Relaxed structures from a DFT study of these cases:
- tricarbonyl(trimethylenemethane)ruthenium adsorbed on a full inhibitor layer of butanal (bound by butanal → C4H7O* + ½ H2; 5.4 per nm²) on bare Pt(111)
- the reaction Ru(tmm)(CO)3 → C7H5O3Ru* + H* (by C-H scission; Ru(tmm)(CO)3 = tricarbonyl(trimethylenemethane)ruthenium) at a full inhibitor layer of butanal (bound by butanal → C4H7O* + ½ H2; 5.4 per nm²) on bare Pt(111)
- the reaction [C4H7O]* + Ru(tmm)(CO)3 → [C4H7O]Ru(tmm)(CO)2* + CO (Ru(tmm)(CO)3 = tricarbonyl(trimethylenemethane)ruthenium) at a full inhibitor layer of butanal (bound by butanal → C4H7O* + ½ H2; 5.4 per nm²) on bare Pt(111)
- tricarbonyl(trimethylenemethane)ruthenium adsorbed on a full inhibitor layer of butanal (bound by butanal → C4H7O* + ½ H2; 5.4 per nm²), less one molecule per cell, on bare Pt(111)
- the reaction Ru(tmm)(CO)3 → C7H5O3Ru* + H* (by C-H scission; Ru(tmm)(CO)3 = tricarbonyl(trimethylenemethane)ruthenium) at a full inhibitor layer of butanal (bound by butanal → C4H7O* + ½ H2; 5.4 per nm²), less one molecule per cell, on bare Pt(111)
- the reaction Ru(tmm)(CO)3 → Ru(tmm)(CO)2* + CO* (Ru(tmm)(CO)3 = tricarbonyl(trimethylenemethane)ruthenium) at a full inhibitor layer of butanal (bound by butanal → C4H7O* + ½ H2; 5.4 per nm²), less one molecule per cell, on bare Pt(111)
- the reaction [C4H7O]* + Ru(tmm)(CO)3 → [C4H7O]Ru(tmm)(CO)2* + CO (Ru(tmm)(CO)3 = tricarbonyl(trimethylenemethane)ruthenium) at a full inhibitor layer of butanal (bound by butanal → C4H7O* + ½ H2; 5.4 per nm²), less one molecule per cell, on bare Pt(111)

They can include metastable forms and reference structures, such as a clean host or a free molecule. Learned potentials proposed many of the starting structures, and made any amorphous part.

A slab (C43H69O12Pt100Ru), relaxed in r2SCAN+rVV10 with the first 50 atoms held:
225
Lattice="13.878 0 0 -6.939 12.0187 0 0 0 32.5" pbc="T T F"
Pt 0 1.602 6
Pt 2.776 1.602 6
Pt 5.551 1.602 6
Pt 8.327 1.602 6
Pt 11.102 1.602 6
Pt -1.388 4.006 6
Pt 1.388 4.006 6
Pt 4.163 4.006 6
Pt 6.939 4.006 6
Pt 9.715 4.006 6
Pt -2.776 6.41 6
Pt 0 6.41 6
Pt 2.776 6.41 6
Pt 5.551 6.41 6
Pt 8.327 6.41 6
Pt -4.163 8.814 6
Pt -1.388 8.814 6
Pt 1.388 8.814 6
Pt 4.163 8.814 6
Pt 6.939 8.814 6
Pt -5.551 11.217 6
Pt -2.776 11.217 6
Pt 0 11.217 6
Pt 2.776 11.217 6
Pt 5.551 11.217 6
Pt 1.388 0.801 8.266
Pt 4.163 0.801 8.266
Pt 6.939 0.801 8.266
Pt 9.715 0.801 8.266
Pt 12.49 0.801 8.266
Pt 0 3.205 8.266
Pt 2.776 3.205 8.266
Pt 5.551 3.205 8.266
Pt 8.327 3.205 8.266
Pt 11.102 3.205 8.266
Pt -1.388 5.609 8.266
Pt 1.388 5.609 8.266
Pt 4.163 5.609 8.266
Pt 6.939 5.609 8.266
Pt 9.715 5.609 8.266
Pt -2.776 8.012 8.266
Pt 0 8.012 8.266
Pt 2.776 8.012 8.266
Pt 5.551 8.012 8.266
Pt 8.327 8.012 8.266
Pt -4.163 10.416 8.266
Pt -1.388 10.416 8.266
Pt 1.388 10.416 8.266
Pt 4.163 10.416 8.266
Pt 6.939 10.416 8.266
Pt 2.789 0.01 10.505
Pt 5.578 0.008 10.53
Pt 8.381 0.009 10.484
Pt -1.369 2.369 10.5
Pt 1.441 2.434 10.501
Pt 4.238 2.406 10.532
Pt 6.976 2.4 10.506
Pt -2.745 4.773 10.485
Pt 0.062 4.804 10.509
Pt 2.804 4.829 10.532
Pt 5.579 4.847 10.51
Pt 8.386 4.789 10.509
Pt -4.123 7.229 10.51
Pt -1.352 7.196 10.513
Pt 1.46 7.243 10.536
Pt 6.951 7.205 10.506
Pt -2.735 9.624 10.514
Pt 0.053 9.58 10.542
Pt 5.568 9.603 10.516
Pt 11.151 0.008 10.55
Pt 9.742 2.393 10.632
Pt 4.227 7.244 10.632
Pt -5.489 9.628 10.563
Pt 2.819 9.587 10.596
Pt -6.904 11.977 10.564
Pt 0.119 1.63 12.741
Pt -1.249 3.989 12.717
Pt 7 4.055 12.736
Pt 8.358 6.436 12.718
Pt 7.071 8.816 12.742
Pt 0.105 11.226 12.727
Pt 2.878 1.661 12.759
Pt 4.23 4.031 12.765
Pt -2.596 6.364 12.753
Pt 0.137 6.422 12.754
Pt 2.859 6.434 12.817
Pt -1.279 8.846 12.803
Pt 2.837 11.238 12.756
Pt 5.714 11.238 12.832
Pt -2.652 11.275 12.781
Pt 5.65 1.657 12.947
Pt 8.464 1.67 12.854
Pt -4.048 8.769 12.895
Pt 11.219 1.632 13.003
Pt 1.493 4.009 13.006
Pt 9.782 4.091 12.966
Pt -5.404 11.259 12.97
Pt 5.61 6.409 13.051
Pt 1.469 8.835 13.108
Pt 4.277 8.867 13.069
C 6.376 1.557 14.747
C -3.407 8.644 14.737
C 10.047 4.816 14.758
C 4.759 9.55 14.826
C -4.777 11.551 14.803
O 7.614 1.541 14.883
C 11.446 1.837 14.946
O -3.04 5.758 14.901
O -2.195 8.703 14.941
O 5.414 10.612 14.881
C 1.414 3.838 14.991
C 5.847 6.156 14.997
O -3.583 11.375 15.043
H -0.359 5.01 15.074
C 1.225 8.783 15.073
H -0.138 10.433 15.064
H 4.601 4.439 15.179
O 12.183 2.689 15.389
H 3.644 11.965 15.433
H 0.662 0.824 15.52
O 2.057 3.006 15.577
H 1.102 5.803 15.588
H 3.831 5.925 15.614
O 6.802 6.616 15.579
C 0.545 4.861 15.674
C 4.774 5.373 15.736
H 9.041 7.469 15.703
O 1.601 7.831 15.712
H -5.216 9.148 15.705
H 4.904 0.558 15.842
H 9.611 1.322 15.839
H 9.073 3.248 15.823
C 0.568 9.973 15.766
C 10.639 0.947 15.867
H 4.793 2.278 15.947
C 9.281 4.311 15.947
H 8.302 4.808 15.87
C -4.384 8.455 15.86
H 1.364 10.719 15.91
C -5.722 11.974 15.898
C 5.519 1.456 15.971
H 4.084 7.904 16.013
H 7.403 11.184 16.004
C 4.366 8.945 16.145
H 3.434 9.46 16.418
H -0.71 8.695 16.906
H 2.679 1.035 17.017
H -1.338 6.132 16.992
H 6.308 8.588 16.975
C 0.167 4.587 17.122
C -0.128 9.601 17.078
C 1.925 0.27 17.21
H 7.03 0.583 17.217
H -0.486 3.712 17.162
C 5.101 5.117 17.202
H 12.207 0.539 17.265
C 11.191 0.942 17.285
C 6.309 1.403 17.275
H 10.955 4.208 17.286
H 5.848 4.319 17.27
C 9.945 4.629 17.284
C -3.78 8.581 17.252
C 5.402 9.133 17.252
H -3.262 9.541 17.335
H 5.669 10.191 17.319
H -0.859 10.388 17.293
H 6.901 2.317 17.385
H 10.064 5.711 17.375
H -3.013 7.812 17.384
H 11.282 1.97 17.641
H 3.367 3.865 17.588
H 5.577 6.006 17.624
H -4.48 11.4 17.557
H 1.058 4.351 17.709
C -0.543 5.818 17.673
H 0.153 6.653 17.773
H 0.423 1.648 17.945
H 3.298 11.117 17.895
C 3.856 4.753 17.997
H 3.128 5.569 17.956
H 1.559 8.67 18.076
C 10.32 0.134 18.228
H 8.477 7.514 18.227
H 8.294 9.267 18.242
H 9.306 0.543 18.278
C 0.961 0.758 18.28
C -4.853 8.457 18.325
C 0.789 9.417 18.278
H 4.836 0.278 18.4
H 9.05 3.002 18.409
C 5.399 1.212 18.48
C 9.143 4.09 18.458
H 8.134 4.513 18.475
H 4.538 7.61 18.543
H 1.283 10.352 18.549
H -6.718 12.013 18.535
H 4.673 2.025 18.561
H -0.989 5.626 18.649
C 4.88 8.646 18.597
H 4.037 9.25 18.938
H 4.093 4.567 19.047
H 0.216 9.082 19.147
H 10.729 0.126 19.241
H 1.497 1.015 19.198
H -4.42 8.495 19.326
H 5.974 1.18 19.407
H 9.624 4.338 19.407
H 5.66 8.699 19.36
O -1.543 2.862 19.889
H 1.586 4.802 19.947
H 1.296 6.585 20.284
C -1.202 3.687 20.606
C 1.288 5.567 20.654
O -2.256 7.347 20.716
C -1.654 6.466 21.131
H 1.598 3.179 21.797
Ru -0.567 5.041 21.798
C 1.479 5.33 22.05
C 1.289 3.974 22.464
H 0.911 7.35 22.603
C 0.903 6.313 22.915
C -1.675 4.575 23.287
H 1.307 3.744 23.521
H 0.912 6.137 23.983
O -2.312 4.298 24.196

A slab (C43H69O12Pt100Ru), relaxed in r2SCAN+rVV10 with the first 50 atoms held:
225
Lattice="13.878 0 0 -6.939 12.0187 0 0 0 32.5" pbc="T T F"
Pt 0 1.602 6
Pt 2.776 1.602 6
Pt 5.551 1.602 6
Pt 8.327 1.602 6
Pt 11.102 1.602 6
Pt -1.388 4.006 6
Pt 1.388 4.006 6
Pt 4.163 4.006 6
Pt 6.939 4.006 6
Pt 9.715 4.006 6
Pt -2.776 6.41 6
Pt 0 6.41 6
Pt 2.776 6.41 6
Pt 5.551 6.41 6
Pt 8.327 6.41 6
Pt -4.163 8.814 6
Pt -1.388 8.814 6
Pt 1.388 8.814 6
Pt 4.163 8.814 6
Pt 6.939 8.814 6
Pt -5.551 11.217 6
Pt -2.776 11.217 6
Pt 0 11.217 6
Pt 2.776 11.217 6
Pt 5.551 11.217 6
Pt 1.388 0.801 8.266
Pt 4.163 0.801 8.266
Pt 6.939 0.801 8.266
Pt 9.715 0.801 8.266
Pt 12.49 0.801 8.266
Pt 0 3.205 8.266
Pt 2.776 3.205 8.266
Pt 5.551 3.205 8.266
Pt 8.327 3.205 8.266
Pt 11.102 3.205 8.266
Pt -1.388 5.609 8.266
Pt 1.388 5.609 8.266
Pt 4.163 5.609 8.266
Pt 6.939 5.609 8.266
Pt 9.715 5.609 8.266
Pt -2.776 8.012 8.266
Pt 0 8.012 8.266
Pt 2.776 8.012 8.266
Pt 5.551 8.012 8.266
Pt 8.327 8.012 8.266
Pt -4.163 10.416 8.266
Pt -1.388 10.416 8.266
Pt 1.388 10.416 8.266
Pt 4.163 10.416 8.266
Pt 6.939 10.416 8.266
Pt 2.791 0.012 10.501
Pt 5.576 0.006 10.534
Pt 8.382 0.008 10.482
Pt 11.154 0.009 10.55
Pt -1.368 2.37 10.501
Pt 1.442 2.436 10.501
Pt 4.241 2.407 10.533
Pt 6.978 2.398 10.506
Pt -2.741 4.772 10.485
Pt 0.065 4.803 10.512
Pt 2.806 4.828 10.535
Pt 5.581 4.845 10.51
Pt 8.388 4.788 10.507
Pt -4.12 7.227 10.509
Pt -1.347 7.194 10.513
Pt 1.462 7.241 10.537
Pt 6.951 7.203 10.505
Pt -2.733 9.624 10.514
Pt 0.054 9.578 10.542
Pt 5.569 9.603 10.515
Pt 9.745 2.392 10.631
Pt 4.228 7.242 10.633
Pt -5.488 9.626 10.56
Pt 2.82 9.586 10.594
Pt -6.903 11.979 10.563
Pt 0.121 1.631 12.741
Pt -1.241 3.992 12.723
Pt 7.004 4.054 12.735
Pt 8.36 6.434 12.716
Pt 7.071 8.814 12.74
Pt 0.111 11.224 12.724
Pt 2.879 1.666 12.756
Pt 4.232 4.032 12.767
Pt -2.589 6.363 12.752
Pt 0.143 6.418 12.761
Pt 2.863 6.433 12.822
Pt -1.274 8.846 12.801
Pt 2.842 11.238 12.754
Pt 5.713 11.24 12.832
Pt -2.647 11.282 12.785
Pt 8.474 1.671 12.851
Pt -4.046 8.765 12.887
Pt 11.225 1.636 13.008
Pt 5.657 1.659 12.951
Pt 1.496 4.011 13.024
Pt 9.788 4.094 12.961
Pt -5.404 11.256 12.953
Pt 5.611 6.407 13.055
Pt 1.474 8.831 13.1
Pt 4.282 8.867 13.065
C 6.398 1.541 14.743
C -3.398 8.637 14.725
C 10.048 4.817 14.755
C 4.765 9.547 14.824
C -4.755 11.538 14.773
O 7.638 1.528 14.87
C 11.46 1.846 14.949
O -3.038 5.755 14.908
O -2.185 8.703 14.927
O 5.413 10.612 14.883
C 1.428 3.817 15.008
C 5.858 6.141 14.997
O -3.551 11.376 14.992
H -0.335 5 15.145
C 1.232 8.772 15.064
H -0.142 10.413 15.056
H 4.605 4.423 15.158
O 12.196 2.702 15.388
H 3.617 11.986 15.423
H 0.707 0.798 15.546
O 2.06 2.963 15.574
H 1.14 5.78 15.635
O 6.81 6.611 15.577
C 0.582 4.841 15.723
C 4.803 5.337 15.74
H 3.862 5.899 15.668
H 9.015 7.479 15.662
O 1.613 7.822 15.702
H -5.173 9.171 15.738
H 4.924 0.538 15.836
H 9.017 3.257 15.777
C 0.57 9.959 15.756
C 10.664 0.953 15.879
H 9.649 1.365 15.906
C 9.272 4.305 15.935
H 8.316 4.849 15.885
C -4.367 8.437 15.852
H 1.362 10.71 15.896
C -5.686 11.928 15.888
C 5.556 1.422 15.975
H 4.845 2.258 15.981
H 4.1 7.886 15.992
H 7.428 11.144 15.969
C 4.379 8.927 16.137
H 3.447 9.434 16.421
H 6.331 8.572 16.949
H -0.675 8.66 16.91
H 2.709 0.95 17.055
H -1.329 6.025 17.146
C -0.116 9.583 17.072
C 1.966 0.165 17.21
H 7.074 0.5 17.177
H 12.275 0.46 17.195
H -0.397 3.654 17.216
H 10.961 4.106 17.245
H 5.931 4.236 17.2
C 0.241 4.54 17.177
C 5.173 5.027 17.186
C -3.741 8.482 17.238
C 5.42 9.102 17.241
C 11.274 0.893 17.272
C 6.366 1.329 17.265
C 9.962 4.55 17.274
H -2.986 7.694 17.311
H 5.677 10.16 17.329
H -0.864 10.355 17.282
H 6.973 2.231 17.382
H 10.106 5.624 17.409
H -3.204 9.426 17.365
H -4.424 11.285 17.507
H 11.412 1.908 17.65
H 3.462 3.741 17.57
H 5.651 5.904 17.629
H 1.149 4.309 17.741
C -0.475 5.748 17.771
H 0.194 6.61 17.814
H 3.351 11.08 17.878
H 0.473 1.498 18.032
C 3.954 4.619 17.997
H 3.219 5.429 18.007
H 1.597 8.7 18.07
C 10.421 0.086 18.232
H 8.508 7.395 18.176
H 9.423 0.523 18.337
C 1 0.581 18.307
H 9.044 2.896 18.336
C -4.798 8.316 18.321
H 8.368 9.147 18.304
C 0.814 9.435 18.267
H 4.886 0.213 18.392
C 9.162 3.978 18.434
C 5.472 1.132 18.478
H 8.162 4.42 18.48
H 4.577 7.541 18.499
H 1.29 10.385 18.518
H -6.691 11.826 18.495
H 4.766 1.957 18.588
C 4.907 8.579 18.576
H -0.847 5.553 18.78
H 4.054 9.162 18.93
H 4.221 4.394 19.033
H 0.262 9.098 19.148
H 10.872 0.039 19.225
H 1.53 0.76 19.244
H -4.348 8.283 19.316
H 5.686 8.625 19.34
H 6.057 1.071 19.398
H 9.66 4.171 19.386
O -1.219 2.914 19.807
O 1.857 6.507 20.104
C -0.361 3.33 20.439
C 1.521 5.547 20.627
O 3.289 2.164 20.842
C 2.416 2.861 21.092
Ru 0.981 4.004 21.626
H -1.459 4.731 22.923
C -0.431 5.064 23.008
H -0.279 6.135 23.051
H -0.68 2.425 23.329
C 0.33 2.808 23.405
C 0.52 4.206 23.643
C 1.878 4.652 23.574
H 2.082 5.714 23.633
H 1.079 2.112 23.762
H 2.66 3.996 23.935

A slab (C43H69O12Pt100Ru), relaxed in r2SCAN+rVV10 with the first 50 atoms held:
225
Lattice="13.878 0 0 -6.939 12.0187 0 0 0 32.5" pbc="T T F"
Pt 0 1.602 6
Pt 2.776 1.602 6
Pt 5.551 1.602 6
Pt 8.327 1.602 6
Pt 11.102 1.602 6
Pt -1.388 4.006 6
Pt 1.388 4.006 6
Pt 4.163 4.006 6
Pt 6.939 4.006 6
Pt 9.715 4.006 6
Pt -2.776 6.41 6
Pt 0 6.41 6
Pt 2.776 6.41 6
Pt 5.551 6.41 6
Pt 8.327 6.41 6
Pt -4.163 8.814 6
Pt -1.388 8.814 6
Pt 1.388 8.814 6
Pt 4.163 8.814 6
Pt 6.939 8.814 6
Pt -5.551 11.217 6
Pt -2.776 11.217 6
Pt 0 11.217 6
Pt 2.776 11.217 6
Pt 5.551 11.217 6
Pt 1.388 0.801 8.266
Pt 4.163 0.801 8.266
Pt 6.939 0.801 8.266
Pt 9.715 0.801 8.266
Pt 12.49 0.801 8.266
Pt 0 3.205 8.266
Pt 2.776 3.205 8.266
Pt 5.551 3.205 8.266
Pt 8.327 3.205 8.266
Pt 11.102 3.205 8.266
Pt -1.388 5.609 8.266
Pt 1.388 5.609 8.266
Pt 4.163 5.609 8.266
Pt 6.939 5.609 8.266
Pt 9.715 5.609 8.266
Pt -2.776 8.012 8.266
Pt 0 8.012 8.266
Pt 2.776 8.012 8.266
Pt 5.551 8.012 8.266
Pt 8.327 8.012 8.266
Pt -4.163 10.416 8.266
Pt -1.388 10.416 8.266
Pt 1.388 10.416 8.266
Pt 4.163 10.416 8.266
Pt 6.939 10.416 8.266
Pt 2.789 0.014 10.503
Pt 5.578 0.007 10.535
Pt 8.377 0.01 10.487
Pt 1.438 2.433 10.505
Pt 4.241 2.406 10.534
Pt 6.979 2.398 10.51
Pt 12.503 2.369 10.508
Pt -2.746 4.772 10.483
Pt 0.062 4.801 10.505
Pt 2.807 4.823 10.532
Pt 5.583 4.843 10.512
Pt 8.389 4.784 10.51
Pt -4.125 7.228 10.507
Pt -1.354 7.198 10.509
Pt 1.461 7.237 10.527
Pt 6.951 7.204 10.507
Pt -2.738 9.628 10.51
Pt 0.052 9.581 10.544
Pt 5.569 9.606 10.512
Pt 11.148 0.012 10.551
Pt 9.745 2.389 10.648
Pt 4.229 7.239 10.63
Pt -5.492 9.63 10.559
Pt 2.819 9.588 10.588
Pt -6.907 11.985 10.566
Pt -1.255 3.996 12.716
Pt 7.007 4.048 12.741
Pt -2.598 6.368 12.748
Pt 0.129 6.416 12.745
Pt 8.362 6.431 12.714
Pt 7.067 8.817 12.741
Pt 0.104 11.223 12.738
Pt 0.113 1.647 12.752
Pt 2.872 1.669 12.759
Pt 4.231 4.03 12.767
Pt 2.864 6.431 12.818
Pt -1.282 8.853 12.798
Pt 2.83 11.239 12.753
Pt 5.705 11.246 12.829
Pt -2.658 11.282 12.781
Pt 8.47 1.672 12.869
Pt -4.054 8.773 12.882
Pt 5.65 1.655 12.955
Pt 1.485 4.022 13.015
Pt 9.797 4.081 12.972
Pt 4.281 8.869 13.042
Pt -5.417 11.265 12.954
Pt 11.225 1.625 13.054
Pt 5.609 6.402 13.056
Pt 1.473 8.82 13.068
C -3.403 8.639 14.719
C 6.377 1.508 14.754
C 10.053 4.826 14.751
C 4.743 9.543 14.807
C -4.802 11.523 14.791
O 7.614 1.524 14.893
O -3.029 5.764 14.899
O -2.191 8.714 14.919
O 5.366 10.622 14.884
C 11.532 1.637 15.003
C 1.468 3.939 15.005
C 5.893 6.147 14.994
C 1.277 8.617 15.026
O -3.605 11.357 15.028
H 4.645 4.407 15.142
H 0.379 5.76 15.13
H -0.127 10.226 15.15
H 3.357 11.968 15.418
O 12.48 2.219 15.479
H 0.636 0.764 15.57
O 2.23 3.214 15.592
H -0.512 4.318 15.564
O 6.813 6.699 15.553
H 9.001 7.467 15.616
O 1.69 7.631 15.585
H 4.856 0.478 15.743
H 8.88 3.34 15.736
C 0.45 4.826 15.697
C 4.932 5.26 15.773
C -4.367 8.408 15.844
H -5.162 9.157 15.767
C 0.594 9.732 15.808
C 10.557 0.898 15.899
H 9.625 1.469 15.907
C 9.281 4.333 15.94
H 3.999 5.829 15.891
H 4.14 7.834 15.923
H 7.356 11.101 15.931
C -5.758 11.887 15.894
C 5.516 1.322 15.964
H 4.834 2.179 16.025
H 8.41 5.004 15.996
H 1.373 10.484 16.007
C 4.378 8.879 16.102
H 3.426 9.338 16.4
H 6.273 4.056 16.927
H -0.635 8.33 16.854
H 6.359 8.63 16.882
H 7.037 0.301 17.072
H 11.016 3.833 17.106
C 5.5 4.81 17.115
C -0.074 9.236 17.094
C 1.86 0.076 17.243
H 12.081 0.21 17.231
H 2.507 0.955 17.173
C 10.086 4.396 17.236
C 0.743 5.102 17.168
H -2.966 7.595 17.24
C -3.729 8.377 17.224
C 5.41 9.061 17.211
C 11.112 0.709 17.305
C 6.29 1.078 17.256
H 1.765 5.477 17.264
H 10.378 5.429 17.422
H -3.204 9.32 17.406
H -0.821 9.983 17.38
H 5.577 10.128 17.374
H 6.85 1.976 17.535
H 0.088 5.927 17.467
H -4.424 11.245 17.452
H 3.84 3.474 17.567
H 6.012 5.651 17.589
H 11.312 1.688 17.749
H 1.203 3.09 17.815
H 3.082 10.926 17.785
H -0.498 3.527 17.989
C 4.429 4.26 18.045
H 1.634 8.25 18
C 0.526 3.903 18.078
H 8.546 7.209 18.102
H -2.111 11.759 18.13
H 0.163 1.064 18.167
C 3.235 11.927 18.19
H 9.192 0.383 18.269
H 9.021 2.803 18.256
H 3.731 5.048 18.335
H 4.733 7.339 18.346
C 9.103 8.13 18.302
H 8.377 8.947 18.338
C 0.864 8.978 18.263
C 0.854 0.244 18.372
C 5.373 0.65 18.394
C 9.296 3.85 18.415
C 4.948 8.399 18.5
H 7.201 11.354 18.509
H 4.633 1.418 18.623
H 8.372 4.416 18.567
H 1.353 9.897 18.593
H 4.035 8.863 18.881
H 4.871 3.857 18.958
H 0.7 4.164 19.125
H 0.308 8.581 19.116
H 3.636 11.815 19.2
H 5.944 0.448 19.303
H 1.359 0.458 19.317
H 9.879 3.905 19.336
O -1.912 6.249 19.282
H -4.317 8.043 19.289
H 5.712 8.473 19.278
C -1.196 6.285 20.174
O 2.616 6.518 20.227
C 1.606 6.452 20.761
H -0.792 3.545 21.514
Ru -0.052 6.295 21.703
H 0.999 3.648 21.908
C 0.01 4.075 22.013
C -0.241 8.155 22.104
O -0.36 9.262 22.37
H -2.398 5.003 22.694
C -0.289 4.848 23.178
C -1.559 5.504 23.161
H 1.8 5.245 23.609
C 0.794 5.64 23.673
H -1.801 6.194 23.959
H 0.605 6.334 24.482

A slab (C36H63O9Pt100), relaxed in r2SCAN+rVV10 with the first 50 atoms held:
208
Lattice="13.878 0 0 -6.939 12.0187 0 0 0 27.5" pbc="T T F"
Pt 0 1.602 6
Pt 2.776 1.602 6
Pt 5.551 1.602 6
Pt 8.327 1.602 6
Pt 11.102 1.602 6
Pt -1.388 4.006 6
Pt 1.388 4.006 6
Pt 4.163 4.006 6
Pt 6.939 4.006 6
Pt 9.715 4.006 6
Pt -2.776 6.41 6
Pt 0 6.41 6
Pt 2.776 6.41 6
Pt 5.551 6.41 6
Pt 8.327 6.41 6
Pt -4.163 8.814 6
Pt -1.388 8.814 6
Pt 1.388 8.814 6
Pt 4.163 8.814 6
Pt 6.939 8.814 6
Pt -5.551 11.217 6
Pt -2.776 11.217 6
Pt 0 11.217 6
Pt 2.776 11.217 6
Pt 5.551 11.217 6
Pt 1.388 0.801 8.266
Pt 4.163 0.801 8.266
Pt 6.939 0.801 8.266
Pt 9.715 0.801 8.266
Pt 12.49 0.801 8.266
Pt 0 3.205 8.266
Pt 2.776 3.205 8.266
Pt 5.551 3.205 8.266
Pt 8.327 3.205 8.266
Pt 11.102 3.205 8.266
Pt -1.388 5.609 8.266
Pt 1.388 5.609 8.266
Pt 4.163 5.609 8.266
Pt 6.939 5.609 8.266
Pt 9.715 5.609 8.266
Pt -2.776 8.012 8.266
Pt 0 8.012 8.266
Pt 2.776 8.012 8.266
Pt 5.551 8.012 8.266
Pt 8.327 8.012 8.266
Pt -4.163 10.416 8.266
Pt -1.388 10.416 8.266
Pt 1.388 10.416 8.266
Pt 4.163 10.416 8.266
Pt 6.939 10.416 8.266
Pt 2.798 0.019 10.533
Pt 8.368 0.005 10.469
Pt 11.174 0.011 10.524
Pt -1.355 2.408 10.506
Pt 1.434 2.427 10.503
Pt 4.226 2.393 10.54
Pt 6.958 2.381 10.53
Pt -2.746 4.807 10.54
Pt 5.598 4.823 10.517
Pt 8.387 4.769 10.516
Pt -4.124 7.226 10.488
Pt -1.335 7.176 10.528
Pt 1.433 7.201 10.51
Pt 6.956 7.184 10.504
Pt 0.037 9.613 10.464
Pt 2.855 9.593 10.512
Pt 5.596 9.584 10.496
Pt 5.555 -0.001 10.559
Pt 9.778 2.411 10.565
Pt 0.065 4.809 10.586
Pt 2.813 4.813 10.565
Pt 4.206 7.2 10.637
Pt -5.482 9.621 10.574
Pt -2.764 9.621 10.556
Pt -6.876 11.985 10.561
Pt 0.082 1.61 12.746
Pt 8.379 6.356 12.713
Pt 7.074 8.773 12.735
Pt -1.287 8.873 12.739
Pt 1.47 8.881 12.741
Pt 2.814 11.242 12.731
Pt 8.423 1.608 12.776
Pt 2.917 1.657 12.796
Pt -1.273 4.035 12.778
Pt 4.288 4.032 12.766
Pt 7.037 3.987 12.789
Pt -2.651 6.403 12.784
Pt 0.108 11.225 12.756
Pt 5.744 11.181 12.799
Pt -2.643 11.266 12.846
Pt 11.192 1.562 12.915
Pt 0.12 6.457 12.921
Pt 2.9 6.489 12.868
Pt 1.503 3.976 12.986
Pt 9.799 3.996 13.004
Pt 5.655 6.394 13.049
Pt -4.054 8.722 12.969
Pt 4.265 8.888 12.982
Pt -5.385 11.213 12.985
Pt 5.697 1.617 13.067
C 0.712 6.877 14.725
C 11.713 1.403 14.796
C 1.674 3.31 14.831
C -3.848 7.946 14.753
C 4.554 9.602 14.765
C -4.727 11.419 14.808
C 10.199 4.118 14.93
O -3.162 6.917 14.866
O 5.321 10.569 14.906
C 5.898 1.581 15.045
C 5.864 6.308 15.013
O 1.909 6.723 15.003
O -3.504 11.391 14.989
H 7.352 0.045 15.126
O 12.871 1.615 15.109
O 2.383 2.332 15.051
H 4.573 4.629 15.211
O 11.354 4.146 15.301
H -0.945 8.051 15.27
H 10.248 0.046 15.461
H -0.046 4.306 15.537
H -1.209 11.529 15.498
O 6.784 6.861 15.569
C 6.448 0.314 15.691
H 0.612 0.412 15.706
O 5.632 2.556 15.696
H 8.355 3.354 15.684
H 8.497 5.081 15.716
H 3.898 6.141 15.749
H 8.386 8.804 15.736
C 10.7 0.973 15.833
H 9.88 1.697 15.826
C 4.81 5.538 15.778
C -0.258 7.358 15.77
H 3.367 8.128 15.752
C 0.917 3.986 15.944
C 9.057 4.161 15.926
C -4.469 8.518 15.992
C 3.838 9.082 15.977
H 7.545 10.73 15.981
C -5.667 11.6 15.965
H -0.881 6.497 16.051
H 3.009 9.793 16.122
H 1.48 4.897 16.168
H -3.921 9.443 16.198
H 1.009 8.85 16.627
H 0.24 2.225 16.948
H 8.913 6.672 16.932
C 0.39 8.018 16.977
H 5.564 8.368 17.031
H 12.15 0.091 17.118
C 6.754 0.454 17.178
C 11.322 0.797 17.211
C 0.721 3.166 17.211
H 6.101 4.562 17.162
C 5.21 5.187 17.201
C 9.438 7.588 17.195
C 4.702 9.008 17.236
H 2.516 0.747 17.256
H 7.388 1.334 17.328
H 3.833 3.535 17.328
C -4.977 11.825 17.304
C 9.561 4.097 17.367
H -3.406 7.313 17.418
H 11.769 1.745 17.527
H 10.126 3.172 17.501
H 10.281 4.904 17.52
H 1.07 7.316 17.47
H -1.346 9.221 17.466
H 5.093 10 17.471
H -4.23 11.046 17.469
H 0.417 11.604 17.469
H 1.687 2.926 17.659
H -1.123 4.161 17.749
H 4.915 1.409 17.809
H 5.478 6.092 17.754
C 4.089 4.432 17.898
H 2.907 11.399 17.93
H -2.041 11.668 17.946
H 3.185 5.045 17.98
C -0.657 8.526 17.958
C 5.521 0.539 18.066
C 10.323 0.311 18.248
C -0.151 3.933 18.196
H 3.52 7.46 18.187
H 7.736 8.472 18.195
H 7.712 3.388 18.268
H 0.25 0.625 18.368
H 9.528 1.043 18.414
C 8.454 4.179 18.407
H 7.927 5.134 18.354
H -1.25 7.702 18.363
C 8.776 8.215 18.412
C 3.908 8.456 18.412
H 0.315 4.881 18.485
H 7.363 10.895 18.52
C -5.961 11.836 18.465
H -4.59 9.127 18.728
H 3.054 9.096 18.65
H -0.197 9.051 18.797
H 4.377 4.125 18.906
H 5.8 0.616 19.12
H -0.323 3.357 19.109
H 10.811 0.124 19.207
H 8.778 7.523 19.257
H 4.529 8.379 19.306
H 8.866 4.077 19.414
H -5.44 11.971 19.416
